Calculated properties

Task: estimate the DFT-r2SCAN result for an interfacial As-vacancy–F complex in the coherently strained In$_{0.5}$Ga$_{0.5}$As/InP(001) heterostructure (0.8 Å into the In0.5Ga0.5As from interface 1) (remark: one site in one model; its depth differs with its charge; not checked against measurements).
Answer: F binding energy, E$_F$ at the valence band top of In$_{0.5}$Ga$_{0.5}$As, reference interstitial F 8.2 Å into In$_{0.5}$Ga$_{0.5}$As, positive when bound 1.87 eV, binding energy (bound if positive) versus interstitial F at a depth of 8.2 Å in In$_{0.5}$Ga$_{0.5}$As, Fermi energy at mid-gap of In$_{0.5}$Ga$_{0.5}$As 1.87 eV and dissociation energy to interstitial F 8.2 Å inside the In$_{0.5}$Ga$_{0.5}$As, Fermi level at the bottom of the In$_{0.5}$Ga$_{0.5}$As conduction band 1.87 eV